amorphous InGaZnO4 of low density (4.75 g/cm³), In atom (neighbours O at 2.01, 2.05, 2.06 and 2.06 Å; nearest metal Ga at 3.16 Å; 3.16 Å from the defect) at an O vacancy (charge +1; the missing O was bonded to 1 In and 1 Ga; nearest metals Ga at 1.9 Å, In at 1.9 Å, In at 3.2 Å, Zn at 3.5 Å and Zn at 3.9 Å) | HSE06 on r2SCAN geometries (remark: not checked against measurements; a learned potential made the glass; this method's Ga and In couplings were 30 to 70% too small in two measured radicals; the isotropic part lacks core polarization; this form is never the stable one in HSE06) | isotropic ¹¹⁵In HFCC: -19.2 MHz | smallest-magnitude principal value of the ¹¹⁵In hyperfine tensor: -18.5 MHz | ¹¹⁵In A-tensor principal value (middle by absolute value): -18.9 MHz | largest-magnitude principal value of the ¹¹⁵In hyperfine tensor: -20.1 MHz